Compound  Symmetry  Case  Theory  Remark  Result
InAl4GaN6  #156  +1% (10-10) biaxial strain  PET-OMAD-S (machine-learned potential)  -  strain energy E_s 2.451 meV atom⁻¹; mean in-plane stress σ_∥ (positive = tensile) 3.457 GPa
MnCoNiAl  #99  sheared by +1.5% between the [110] and [001] axes  SevenNet-l3i5 (machine-learned potential)  -  strain energy E_s 0.729 meV atom⁻¹; shear stress τ 1.333 GPa
SnPbGe2  #115  -0.5% (110) biaxial strain  optB86b-vdW  -  strain energy E_s 0.275 meV atom⁻¹; mean in-plane stress σ_∥ (positive = tensile) -0.291 GPa
SnGeS2Se2  -  sheet, +1% uniaxial strain along a shortest lattice vector  DFT-PBEsol  -  strain energy E_s 0.730 meV atom⁻¹; 2D uniaxial stress σ (positive in tension) 0.645 N/m
TaNbMo2  #10  uniaxial strain ∥ [100]: +1.2%  PET-MAD-S 1.6 (machine-learned potential)  -  strain energy E_s 1.011 meV atom⁻¹; uniaxial stress (+ tensile, − compressive) 1.564 GPa
PtCoNi2Si4  #6  uniaxially strained by +1.6% along [010], zero transverse strain  PET-OMAD-S (machine-learned potential)  -  strain energy E_s 2.229 meV atom⁻¹; uniaxial stress (+ tensile, − compressive) 3.527 GPa
Sr3ZrTiRuO9  #156  uniaxial strain ∥ [0001]: -1.6%  MACE-MPA-0 (machine-learned potential)  -  strain energy E_s 1.760 meV atom⁻¹; uniaxial stress (+ tensile, − compressive) -2.686 GPa
WGeSi  #8  uniaxial strain ∥ [100]: +1.2%  SevenNet-l3i5 (machine-learned potential)  -  strain energy E_s 1.569 meV atom⁻¹; uniaxial stress (+ tensile, − compressive) 2.829 GPa
inverse spinel Mg2SnO4  Imma  +3% shear strain between [010] and [001]  DFT-PBE  -  strain energy E_s 3.176 meV atom⁻¹; shear stress τ 2.842 GPa
vacancy-ordered double perovskite K2TiCl6  -  uniaxial strain ∥ [110]: -1.6%  DFT-PBEsol  -  strain energy E_s 0.587 meV atom⁻¹; uniaxial stress (+ tensile, − compressive) -0.389 GPa
Si5C4Ge  #44  -1.5% (001) biaxial strain  PET-OMat-S (machine-learned potential)  -  strain energy E_s 5.350 meV atom⁻¹; mean in-plane stress σ_∥ (positive = tensile) -4.889 GPa
PtNiGeSi  #4  +1% (100) biaxial strain  DFT-PBE  doubtful: it includes the strain energy of another functional's geometry  strain energy E_s -2.380 meV atom⁻¹
Hg3Zn3SeTe5  #156  +1% (0001) biaxial strain  DFT (r2SCAN)  -  strain energy E_s 1.517 meV atom⁻¹; mean in-plane stress σ_∥ (positive = tensile) 0.808 GPa
PbCd3Se4  Cm  +2.4% biaxial strain in the (100) plane, other dimensions held  PET-OMat-S+D3(BJ) (machine-learned potential)  -  strain energy E_s 7.727 meV atom⁻¹; mean in-plane stress σ_∥ (positive = tensile) 1.662 GPa
AgCu2Sn  #6  uniaxially strained by +3.6% along [001], zero transverse strain  PET-OMAD-S (machine-learned potential)  -  strain energy E_s 7.020 meV atom⁻¹; uniaxial stress (+ tensile, − compressive) 3.860 GPa
Mg4Ge2SnSiN8  #1  sheared by +2.25% between the [001] and [100] axes  DFT-PBE  -  strain energy E_s 1.682 meV atom⁻¹; shear stress τ 1.955 GPa